First-principles data

monoclinic MoTa3W3 in #8, neutral Mo vacancy, 28-atom cell / HSE12s / density of states N(E) averaged over approximately E_F ± 0.4 eV 0.631 states/eV per atom
trigonal AsGa6P5 (10-10) surface in #157, 11.6 Å film / hybrid DFT (HSE06) / mean nearest-neighbor separation 2.342 Å / separation of the film's two opposite outermost atomic planes 10.06 Å / min. internuclear distance 2.295 Å
cubic Cu2LaY (110) surface in #225, 5.0 Å film / hybrid DFT (HSE06) / WF 2.8 eV
Zn2MgCdS3Se in Pm / DFT (LDA) / electron band mass 0.16 m0
trigonal tin(IV) oxide in #164, free-standing 2D crystal, 2 layers / DFT (LDA) / computed VBM–CBM gap 2.4 eV [measured: bulk SnO2 (rutile, P42/mnm): band gap = 3.7 eV (0 K)]
trigonal S4Se2Sn3 in #156, Cl-for-Se substitution (site 1 of 2), 1 in 14 / HSE06+D3(BJ) (remark: doubtful: it includes the strain energy of another functional's geometry) / ΔE_sub -0.3 eV
orthorhombic Ir5Ti in #65, neutral Ir vacancy (site 3 of 3), 36-atom cell, Ir-rich / hybrid DFT (HSE06) (remark: doubtful: it includes the strain energy of another functional's geometry) / E_f 3.0 eV
orthorhombic Al2Ga3P3Sb2 in #44 / hybrid DFT (HSE06) / volume 24 Å³ per atom